| crystal | symmetry | system | functional | computed electronic band gap [eV] |
|---|---|---|---|---|
| C3IN | P21/m | on the lattice of C3BrN | DSH | 5.06 |
| Ag₃TaSSe₃ | #160 | +2% biaxial strain in the (11-20) plane, other dimensions held | HSE06 | 2.42 |
| C₁₇H₁₀N₅O₈Se₄ | #2 | - | HSE06+D3(BJ) | 1.08 |
| Ti₂TaV₃C₄ | #164 | at 8 GPa | HSE06 | 0.00 |